Simulation summary

Crystal  Symmetry  Theory  Remark  Result
PtRh<sub>3</sub>Al<sub>4</sub>  Im-3m, No. 229  MACE-MPA-0 (machine-learned potential)  doubtful: the cell is unstable against strain in DFT  polycrystalline shear modulus in the Voigt-Reuss-Hill approximation 67.66 GPa; polycrystalline Young's modulus (Hill) 181.9 GPa; C<sub>11</sub> 244.8 GPa; C<sub>12</sub> 170.0 GPa; C<sub>44</sub> 100.5 GPa; Hill-averaged Poisson ratio 0.344
LiNiO<sub>6</sub>I  P312, No. 149  PBEsol  -  polycrystalline shear modulus in the Voigt-Reuss-Hill approximation 34.11 GPa; polycrystalline Young's modulus (Hill) 88.48 GPa; C<sub>11</sub> 239.2 GPa; C<sub>12</sub> 86.86 GPa; C<sub>13</sub> 16.53 GPa
AlMnNi<sub>2</sub>C  P4/mmm, No. 123  PET-OMat-S (machine-learned potential)  -  polycrystalline shear modulus in the Voigt-Reuss-Hill approximation 107.4 GPa; polycrystalline Young's modulus (Hill) 277.5 GPa; C<sub>11</sub> 399.6 GPa; C<sub>12</sub> 126.8 GPa; C<sub>13</sub> 114.7 GPa; C<sub>33</sub> 497.2 GPa
Sc<sub>3</sub>InN<sub>2</sub>  P6<sub>3</sub>/mmc, No. 194  PET-OMat-S (machine-learned potential)  -  polycrystalline shear modulus in the Voigt-Reuss-Hill approximation 76.92 GPa; polycrystalline Young's modulus (Hill) 186.5 GPa; C<sub>11</sub> 244.3 GPa; C<sub>12</sub> 71.58 GPa; C<sub>13</sub> 35.48 GPa; C<sub>33</sub> 207.4 GPa